DFT results

Calculations on trigonal Ag3Bi2PS6 (P-3m1, No. 164) with MACE-MPA-0 (machine-learned potential) yield a ΔH_f of -0.09 eV atom⁻¹.
With GGA-PBE, we obtain for orthorhombic ZrMoSi2 (Pmm2, No. 25) (remark: doubtful: it includes the strain energy of another functional's geometry) a ΔH_f of -0.35 eV atom⁻¹.
With MACE-MPA-0 (machine-learned potential), we obtain for tetragonal Ba2RuSnO6 (P4/mmm, No. 123) a ΔH_f of -2.06 eV atom⁻¹.
Calculations on trigonal GeZn5O6 (P3m1, No. 156) with SevenNet-0 (machine-learned potential) yield a ΔH_f of -1.35 eV atom⁻¹.
With r²SCAN, we obtain for CaF2 (P42/mnm) (remark: doubtful: it includes the strain energy of another functional's geometry) a ΔH_f of -4.17 eV atom⁻¹. In the lab, CaF2 (Fm-3m) shows a formation enthalpy of -1220 kJ/mol (298 K).
Calculations on K3MoBr6 (Fm-3m) with GGA-PBE (remark: doubtful: it includes the strain energy of another functional's geometry) yield a ΔH_f of -1.52 eV atom⁻¹.
Calculations on stannite-type Cu2FeGeSe4 with GGA-PBEsol yield a ΔH_f of -0.19 eV atom⁻¹.
With r2SCAN+rVV10, we obtain for Sr2TiSnO6 (I4/m) (remark: doubtful: it includes the strain energy of another functional's geometry) a ΔH_f of -3.08 eV atom⁻¹.
With GGA-PBE, we obtain for hexagonal In3V3N8 (P-6, No. 174) a ΔH_f of -0.22 eV atom⁻¹.
With PBE+U, we obtain for orthorhombic Mn2BiSb3O8 (Ama2, No. 40) a ΔH_f of -1.82 eV atom⁻¹.
Calculations on tetragonal SrCaTi2O6 (P4mm, No. 99) with MACE-MPA-0 (machine-learned potential) yield a ΔH_f of -3.27 eV atom⁻¹.
Calculations on monoclinic GaAlO3 (C2/m, No. 12) with MACE-MPA-0+D3(BJ) (machine-learned potential) yield a ΔH_f of -2.67 eV atom⁻¹.
Calculations on tetragonal Pb2TiSnO6 (P4mm, No. 99) with r²SCAN (remark: doubtful: it includes the strain energy of another functional's geometry) yield a ΔH_f of -2.08 eV atom⁻¹.
Calculations on orthorhombic Sr2NbVO7 (Cmc21, No. 36) with PBE+U yield a ΔH_f of -3.06 eV atom⁻¹.
With GGA-PBEsol, we obtain for 2H-SiC (P63mc) (started as wurtzite) a ΔH_f of -0.25 eV atom⁻¹. Measurements on SiC (phase not stated) find a formation enthalpy of -65.3 kJ/mol (298 K, marked uncertain).
Calculations on PdNiGaAg (Cm) with DFT-LDA (remark: doubtful: it includes the strain energy of another functional's geometry) yield a ΔH_f of -0.13 eV atom⁻¹.